[DFT (LDA)] NaLaTi2O6 in Amm2: calculated lowest direct band-gap energy E_dir = 2.112 eV
[MS2] In3P2Sb in I-4m2, no. 119 (remark: doubtful: the gap is so narrow that the bands may be inverted): directionally averaged hole effective mass (harmonic mean) = 0.076 m₀
[DFT (PBE)] sodium thiophosphate in I-43m, no. 217: average high-frequency dielectric constant = 4.288, directionally averaged long-wavelength refractive index = 2.071, Δn (n_e − n_o) = 0.000
[HSE06@PBE] Ge3Si3N8 in P-6, no. 174, uniaxially strained by +0.5% along [0001]: calculated lowest direct band-gap energy E_dir = 4.724 eV
[DFT (PBE)] Ni2Fe in Cmmm, no. 65, +0.75% isotropic strain within the (100) plane: density of states N(E) averaged over approximately E_F ± 0.2 eV = 0.831 states/eV per atom, spin polarization near the Fermi level = -62.13 %, largest local magnetic moment (spin contribution) = 2.764 μB, energy relative to the unstrained structure = 0.759 meV per atom, average in-plane stress (σ_xx + σ_yy)/2 (tensile > 0) = 1.639 GPa
[DFT (PBEsol)] Mo2WAl in P2/m, no. 10, +0.8% isotropic strain within the (100) plane: calculated energy gap = 0.00 eV
[DFT (r2SCAN)] tantalum pentoxide in I4/mmm, no. 139 (remark: doubtful: it includes the strain energy of another functional's geometry): E_f = -2.94 eV/atom [measured: Ta2O5 (phase not stated): formation enthalpy -2090 kJ/mol (298 K)]
[HSEsol] SnGeO4 in Cmmm, no. 65, uniaxially strained by +3% along [001]: calculated energy gap = 2.52 eV